Calculated properties

DFT (r2SCAN) run on orthorhombic SrScO₄B (Pnma, no. 62) finished: RMS atomic displacement (B, a axis, 298 K) = 0.070 angstrom, rms vibrational amplitude of B in the b direction at 298 K = 0.080 angstrom, u_rms,∥c(B, 298 K) = 0.071 angstrom, RMS atomic displacement (O, a axis, 298 K) = 0.077 angstrom, rms vibrational amplitude of O in the b direction at 298 K = 0.098 angstrom, u_rms,∥c(O, 298 K) = 0.081 angstrom
DFT (r2SCAN) run on rhombohedral TlNaS₂ (R-3m, no. 166) (remark: without LO-TO splitting) finished: top zone-centre optical mode = 263 cm^-1
r2SCAN+rVV10 run on In3AsP2 (Cc), at 600 K finished: phonon frequency below which 50% of the heat is carried for a grain size of 100 nm = 50 cm^-1, phonon frequency below which 90% of the heat is carried for a grain size of 100 nm = 113 cm^-1
DFT (r2SCAN) run on hexagonal Sn₂Mo (P6₂22, no. 180), Sn 3d photoelectron line, reference: white tin, in space group 141 finished: core-level binding energy referenced to the Fermi level = 484.75 eV, ΔBE = -0.15 eV, initial-state core-level shift = -0.32 eV, core-level shift due to final-state effects = 0.17 eV
r2SCAN+rVV10 and r2SCAN run on hexagonal BaO (baria) (P6₃/mmc, no. 194) finished: Frohlich constant for electrons = 2.49, polaron binding energy for electrons = 122 meV, polaron mass for electrons = 0.68 m₀, average energy of the polar longitudinal-optic modes = 48 meV
r2SCAN + spin-orbit coupling run on rhombohedral Na₃Rh(NO₂)₆ (sodium rhodium nitrite) (R-3m, no. 166), conduction electrons (remark: The electrons are so heavy that they may hop rather than move in bands, which the calculation assumes) finished: thermoelectric power at 600 K and a carrier density of 1e+18 cm⁻³ = -817 uV/K, thermoelectric power at 600 K and a carrier density of 1e+19 cm⁻³ = -618 uV/K, thermoelectric power at 600 K and a carrier density of 1e+20 cm⁻³ = -419 uV/K, thermoelectric power at 600 K and a carrier density of 1e+21 cm⁻³ = -217 uV/K
DFT (r2SCAN) run on orthorhombic BaGeOF₄ (Pbcm, no. 57), at a temperature of 300 K finished: median velocity of phonons carrying heat along the worst-conducting direction = 1.7 km/s, median τph (heat carriers, lowest-κ direction) = 9.9 ps
DFT (r2SCAN) run on tetragonal FeLaSi (P4/nmm, no. 129) finished: dω_max/dP = 5.6 cm-1/GPa, Grueneisen coefficient of the highest-lying vibrational mode = 1.06, lowest Grüneisen parameter among modes from 50 cm-1 upward = 0.67, B = 61 GPa
DFT (r2SCAN) run on hexagonal SrZnOS (strontium zinc oxysulfide) (P6₃mc, no. 186) finished: rms atomic displacement of strontium per Cartesian direction at 298 K = 0.097 angstrom, rms atomic displacement of zinc per Cartesian direction at 298 K = 0.103 angstrom, rms atomic displacement of oxygen per Cartesian direction at 298 K = 0.097 angstrom, rms atomic displacement of sulfur per Cartesian direction at 298 K = 0.092 angstrom
r2SCAN+rVV10 run on orthorhombic Bi₂OSF₂ (Pmc2₁, no. 26) (remark: has imaginary modes; without LO-TO splitting) finished: top zone-centre optical mode = 512 cm^-1
HSE06 + spin-orbit coupling run on Y3BiO6 (Cmc21), holes finished: thermoelectric power at 600 K and a carrier density of 1e+18 cm⁻³ = 640 uV/K, thermoelectric power at 600 K and a carrier density of 1e+19 cm⁻³ = 442 uV/K, thermoelectric power at 600 K and a carrier density of 1e+20 cm⁻³ = 250 uV/K, thermoelectric power at 600 K and a carrier density of 1e+21 cm⁻³ = 95 uV/K
DFT (r2SCAN) run on orthorhombic ZnAgPS₄ (Pna2₁, no. 33) finished: RMS atomic displacement (Ag, a axis, 298 K) = 0.161 angstrom, rms vibrational amplitude of Ag in the b direction at 298 K = 0.166 angstrom, u_rms,∥c(Ag, 298 K) = 0.140 angstrom, RMS atomic displacement (Zn, a axis, 298 K) = 0.116 angstrom, rms vibrational amplitude of Zn in the b direction at 298 K = 0.119 angstrom, u_rms,∥c(Zn, 298 K) = 0.117 angstrom